First-principles data

Compound  Symmetry  Functional  Result
tetragonal Fe2Ir9Cu  P4/mmm  r²SCAN  states at Fermi level with spin-orbit coupling 1.02 per eV per atom; cohesive energy with spin-orbit coupling 5.89 eV/atom
C10H16Cu3N10Zn  P-1  r2SCAN+rVV10  volume 10.3 Å³ per atom
monoclinic TlBeGaBr4  P2_1/m  r2SCAN+rVV10  field gradient Vzz (Ga) 2.94 ×10²¹ V/m²; field gradient's asymmetry (Ga) 0.45; quadrupole coupling size (Ga) 12.1 MHz; highest NQR line (Ga) 6.27 MHz
hexagonal GdAgO2  P6_3/mmc  r²SCAN  largest spin moment within a sphere 6.86 μB; best other order less best altermagnet -4.5 meV per magnetic atom
tetragonal Fr2AuO2  I4/mmm  r2SCAN+rVV10  states at the Fermi level 0.40 per eV per atom
Tl3AgU2S6  C2/m  HSE06  calculated least direct gap 2.15 eV
monoclinic Sr4Pd2Ag  Cm  r²SCAN  mean Bader charge (Sr) 1.20 e; mean Bader charge (Pd) -1.70 e; mean Bader charge (Ag) -1.39 e
tetragonal V5Mo4Re  P4/mmm  r²SCAN  mean Bader basin volume (V) 10.4 Å³; mean Bader basin volume (Mo) 17.6 Å³; mean Bader basin volume (Re) 19.4 Å³
tetragonal Ag12AlSn3  P4/mmm  r²SCAN  plasma frequency 6.98 eV; rms Fermi velocity 10.6 ×10⁵ m/s; resistivity times mean free path 11.2 ×10⁻¹⁶ Ω m²; lowest plasma frequency 6.27 eV; highest plasma frequency 7.30 eV; resistivity times mean free path along best axis 10.4 ×10⁻¹⁶ Ω m²
rhombohedral KBe2(BO3)F2  R-3c  r²SCAN  elastic constant (C11) 240 GPa; elastic constant (C12) 65.5 GPa; elastic constant (C13) 19.3 GPa; elastic constant (C33) 28.5 GPa; elastic constant (C44) 21.9 GPa; elastic constant (C14) -6.6 GPa
tetragonal Sr5Br8Cl2  P4/n  r2SCAN+rVV10  mean Bader charge (Sr) 1.61 e; mean Bader charge (Br) -0.80 e; mean Bader charge (Cl) -0.83 e
orthorhombic ZnBeS2  Pmn2_1  r²SCAN  calculated band gap 3.30 eV
Sc4Rh2CuZn  R-3m  r²SCAN  field gradient Vzz (Zn) -0.18 ×10²¹ V/m²; field gradient's asymmetry (Zn) 0.00; quadrupole coupling size (Zn) 0.534 MHz; highest NQR line (Zn) 0.160 MHz
hexagonal Ba3PtIn3Sn2  P-62m  r²SCAN  volume 31.0 Å³ per atom
PdAu3Sn6  P3m1  r²SCAN  elastic constant (C11) 108 GPa; elastic constant (C12) 72.6 GPa; elastic constant (C13) 65.5 GPa; elastic constant (C33) 123 GPa; elastic constant (C44) 14.0 GPa; elastic constant (C14) -0.4 GPa
Gd2NiPtO6  P21/c  r2SCAN+U  magnetisation 0.20 T
Sr2MgZn3Ge4  P-4m2  r²SCAN  shear modulus 39.3 GPa; Young's modulus 97.2 GPa; Poisson ratio 0.24; density 5.45 g/cm³; hydrostatic bulk modulus 61.3 GPa; universal anisotropy index 0.18
rhombohedral Rb2HgNpCl6  R-3  r2SCAN+rVV10 shifted to the HSE06 gap  refractive index at 589 nm (across c) 2.05; refractive index at 589 nm (along c) 1.96
monoclinic Ca12Co7FeO24  P2  r2SCAN+U  electrons per atom (filled shells, Co 3d) 7.0; band centre from the valence band top (filled shells, Co 3d) -3.21 eV; electrons per atom (filled shells, Fe 3d) 5.7; band centre from the valence band top (filled shells, Fe 3d) -5.60 eV; electrons per atom (filled shells, O 2p) 5.2; band centre from the valence band top (filled shells, O 2p) -2.58 eV
tetragonal Ba5Zn4Ga  P4/mmm  r²SCAN  colour CIELAB (L*) 83; colour CIELAB (a*) -3; colour CIELAB (b*) -2; colour CIELAB (C*) 4
HfNbAs2Te2  Imm2  r²SCAN  mean Bader charge (Hf) 1.71 e; mean Bader charge (Nb) 1.29 e; mean Bader charge (As) -0.80 e; mean Bader charge (Te) -0.70 e
orthorhombic AgPd2(PO4)2  Fddd  HSE06  calculated band gap 0.14 eV
tetragonal NbV2Ir3  P4/mmm  r²SCAN  field gradient Vzz (Nb) -2.36 ×10²¹ V/m²; field gradient's asymmetry (Nb) 0.00; quadrupole coupling size (Nb) 18.3 MHz; highest NQR line (Nb) 3.05 MHz; field gradient Vzz (V) 1.01 ×10²¹ V/m²; field gradient's asymmetry (V) 0.00
monoclinic Mo8O23  P2/c  r2SCAN+U  nearest neighbours (Mo–O) 1.70 Å